Ag2TeCl6 (space group R-3)
functional: r²SCAN+D3(BJ)
CBM effective mass: 1.32 m0

La2OS2 (space group Cmc21)
functional: r²SCAN+D4
CBM effective mass: 0.66 m0

Cr2Ag2SbS6 (space group C2/m)
functional: LDA
remark: doubtful: the gap is so narrow that the bands may be inverted
CBM effective mass: 0.37 m0

silver antimony disulfide (space group P2/c)
functional: SCAN
CBM effective mass: 0.35 m0

Rb2CaZn2Se3S (space group Cm)
functional: r²SCAN
CBM effective mass: 0.27 m0

SnGeSe4 (space group P-42c)
functional: BEEF-vdW
CBM effective mass: 0.18 m0

Cs2SrMnBr6 (space group P-3m1)
functional: HISS
CBM effective mass: 0.38 m0

Hf3TiS5Se3 (space group Cm)
functional: rVV10
CBM effective mass: 0.65 m0

BaCaCdSb2 (space group Cmc21)
functional: r²SCAN
CBM effective mass: 0.29 m0

Cs2HfBrCl4I (space group I4mm)
functional: HSE06
remark: doubtful
CBM effective mass: 1.78 m0

indium(II) telluride (space group R-3m), 2D sheet, 3 layers thick
functional: rVV10
CBM effective mass: 0.10 m0

Cd3HgSeS3 (space group Amm2)
functional: MS2
CBM effective mass: 0.08 m0

PbSbO2I (space group Cmcm)
functional: PBEsol
remark: doubtful: two programs disagree under PBEsol
CBM effective mass: 0.41 m0

SnZnHg2S4 (space group P-42m)
functional: r²SCAN+rVV10
remark: doubtful: the gap is so narrow that the bands may be inverted
CBM effective mass: 0.43 m0

Ba4SrTa4O15 (space group P-3m1)
functional: r²SCAN
CBM effective mass: 0.94 m0

diantimony trisulfide (space group P-1)
functional: HSE06+D3
CBM effective mass: 0.59 m0

CaSnSeO6 (space group P312)
functional: PBEsol
CBM effective mass: 0.46 m0

Ca4TeSF4 (space group Cmmm)
functional: r²SCAN
remark: doubtful
CBM effective mass: 1.43 m0

BaIn2Po4 (space group I422)
functional: r²SCAN
CBM effective mass: 0.21 m0

NiCO5 (space group P1), 2D sheet, 1-layer-thick film
functional: rVV10
remark: doubtful: the run may have ended in a false, metastable or unconverged electronic or spin state
CBM effective mass: 1.69 m0

BaLaAgS3 (space group P21/m)
functional: r²SCAN+D4+SOC
CBM effective mass: 0.78 m0

HfSn2S4Se2 (space group C2/m)
functional: r²SCAN+rVV10
CBM effective mass: 0.80 m0

Hf4Te3SeH4I4 (space group R3m)
functional: r²SCAN+D3(BJ)
CBM effective mass: 0.57 m0

CuAsSe2 (space group Pna21)
functional: PBEsol
CBM effective mass: 0.84 m0

Cd6MgZnS8 (space group Pm)
functional: PBEsol
CBM effective mass: 0.14 m0

BTeS (space group P-1)
functional: r²SCAN+D3(BJ)
CBM effective mass: 0.31 m0

Be2SnSiSb2As2 (space group P1)
functional: MS1
CBM effective mass: 0.28 m0

Cd2Mg3ZnO6 (space group Cm)
functional: r²SCAN
CBM effective mass: 0.29 m0

Mg4TeS3 (space group Amm2)
functional: PBEsol
CBM effective mass: 0.25 m0

Ag2O3 (space group Fdd2)
functional: r²SCAN
CBM effective mass: 0.87 m0

Rb2KCu3P2 (space group R-3m)
functional: r²SCAN
CBM effective mass: 0.49 m0

Nb2Sn3S6Se4 (space group Cm), 2D sheet, 2 layers thick
functional: rVV10
remark: doubtful: the gap is so narrow that the bands may be inverted
CBM effective mass: 0.35 m0